compound & system & theory & ⟨d(S–Ge)⟩ (other S of the defect pair, 3 neighbors, 64-site cell, 1 k-point) [angstrom] & average distance between one of the two defect S atoms and 3 neighboring Ge atoms (64-site supercell, single k-point) [angstrom] \\
\hline
Ge-I & S$_{\mathrm{Ge}}$–S$_{\mathrm{Ge}}$, at the measured lattice, charge +2, D3d symmetry & HSE06 & 2.380 & 2.380 \\